Computed values

According to HSE12s, the (100) surface of MnPt7Si2 (I4/mmm) (7.9 Å film) (remark: not the ground state) has a total magnetic moment per atom of 0.51 Bohr magnetons per atom.

According to GGA-PBEsol, tetragonal YRuSb$_2$ (P4/nmm) has a density of states N(E) averaged over approximately E$_F$ ± 0.2 eV of 0.410 states/eV per atom, a Hill-averaged shear modulus G$_H$ of 49.81 GPa, an E$_{Hill}$ of 126.1 GPa, an elastic stiffness constant C$_{11}$ of 161.4 GPa, an elastic stiffness constant C$_{12}$ of 80.95 GPa and an elastic stiffness constant C$_{13}$ of 52.08 GPa.

According to r2SCAN+SOC, Ti on the Sc site (TiSc) in tetragonal Sc$_4$Ru$_3$In (P4/mmm) (1 in 16) has a density of states N(E) averaged over approximately E$_F$ ± 0.4 eV of 0.495 states/eV per atom.

According to GGA-PBEsol, the (11-20) surface of Co4PtNi (P6/mmm) (6.0 Å film) has a total magnetic moment per atom of 1.42 Bohr magnetons per atom.

According to GGA-PBEsol, the (001) surface of TiVGe (P4/nmm) (14.0 Å film) has a surface energy of 2.15 J/m2.

According to GGA-PBEsol, a (11$\bar{2}$0)-oriented surface of rhombohedral MgLu$_2$TiO$_6$ (R$\bar{3}$) (8.1 Å film) has a conduction band minimum below the vacuum level of 2.95 eV.

At the HSE level, In substituting for Pb in NaPbIrH6 (F-43m) (1 in 4) shows a calculated largest gap near E$_F$ of 1.720 eV and a calculated occupied-unoccupied gap of 0.000 eV.

According to TM, trigonal RbMgRhCl$_6$ (P312) (remark: doubtful: it includes the strain energy of another functional's geometry) has a heat of formation of -1.47 eV per atom.